Computed values

1. Sc2Al (space group P63/mmc), (10-10) surface, 4.2 Å film: DFT-PBEsol surface energy σ 1.59 J m⁻²
2. AlIn3Ga2Se6, sheet: DFT-PBE E$_f$ -0.58 eV atom⁻¹
3. monoclinic CoPtNi$_2$Si$_4$ (space group #11), (001) surface, 7.7 Å thick film: DFT-PBEsol surface energy σ 1.82 J m⁻²
4. orthorhombic palladium monogermanide, neutral palladium vacancy, cell size N$_{atoms}$ = 32: DFT-PBEsol DOS within ~0.4 eV of E$_F$ 0.292 states/eV per atom
5. monoclinic SnPbSi$_4$C$_3$Ge$_3$ (space group #8): DFT-r2SCAN ρ$_{calc}$ 5.519 g/cm3, nearest-neighbor distance averaged over all atoms 2.085 Å, lattice parameter a 19.68 Å, cell length b 3.423 Å, unit-cell edge length c 6.191 Å, cell angle beta (conventional cell) 93.08 deg
6. D019 Ni$_3$Sn, neutral tin vacancy, 24-atom supercell, Sn-rich conditions: SevenNet-l3i5 (machine-learned potential) energy of formation 2.62 eV
7. ilmenite-type cadmium metastannate: DFT (LDA) CBM effective mass 0.18 mₑ
8. Hf2SnS3Se3 (space group Cm), sheet, 1 layer: PBE+D3(BJ) E$_f$ -1.02 eV atom⁻¹
9. orthorhombic BeIBr (space group #46): PBE+D3(BJ) mean high-frequency relative permittivity 3.474, isotropically averaged refractive index n(λ → ∞) 1.864
10. orthorhombic ordered AlP$_{0.75}$As$_{0.25}$ (space group #38), neutral aluminum-on-arsenic antisite defect, -1% biaxial strain in the (001) plane, 32-atom supercell: BLYP (remark: doubtful) total magnetization of the cell 0.462 Bohr magnetons, maximum site-projected spin moment 0.141 Bohr magnetons
11. Zn3SeTe2 (space group I-4m2), neutral Te vacancy, 30-atom cell: HSE06@PBE calculated maximum bandgap in the neighbourhood of the Fermi energy 2.074 eV, calculated energy separation between the highest filled and lowest empty states 2.074 eV
12. Cd2Sn2AsP3 (space group C2), Zn substituting for Cd, 1 in 8: DFT-PBE calculated energy separation between the highest filled and lowest empty states 0.080 eV, calculated maximum bandgap in the neighbourhood of the Fermi energy 0.266 eV
13. PdNb$_2$S$_6$, nanosheet: DFT (LDA) DOS within ~0.4 eV of E$_F$ 0.168 states/eV per atom
14. β-Nb2N (space group P-31m), Ta substituting for Nb, 16.7% Ta: PW91 DOS within ~0.4 eV of E$_F$ 0.409 states/eV per atom
15. orthorhombic ordered NbAs$_{0.5}$P$_{0.5}$ (space group #44): PET-OMat-S (machine-learned potential) (remark: without LO-TO splitting) top zone-centre optical mode 358 cm⁻¹
16. Na3BaSr2P3 (space group Amm2): r²SCAN+SOC E$_f$ -0.98 eV atom⁻¹